First-principles data

When MgSnO3 (R3c) is calculated with DFT-HSE06, the net magnetic moment μ is 0.00 μ_B/atom.
We ran DFT-r2SCAN on Zr$_4$HfC$_4$ (I4/m, no. 87) and found that its net magnetic moment μ is 0.00 μ_B/atom.
When Pt$_8$Ta (I4/mmm, no. 139) is calculated with DFT-r2SCAN, the net magnetic moment μ is 0.00 μ_B/atom.
When ordered Sn$_{0.5}$Ge$_{0.5}$O$_2$ (Cmmm, no. 65) is calculated with DFT-r2SCAN, the net magnetic moment μ is 0.00 μ_B/atom.
We ran DFT-r2SCAN on bismite (Bi$_2$O$_3$) and found that its net magnetic moment μ is 0.00 μ_B/atom.
When SiAsSe (C2/m, no. 12) is calculated with r²SCAN+rVV10, the net magnetic moment μ is 0.00 μ_B/atom.
We ran DFT-r2SCAN on LiNO3 (lithium nitrate) (R-3c, #167) and found that its net magnetic moment μ is 0.00 μ_B/atom.
We ran DFT-HSE06 on layered hexagonal MoMgN$_2$ and found that its net magnetic moment μ is 0.00 μ_B/atom.